[HSE06] cubic K2Sn2O3: computed E_gap = 1.75 eV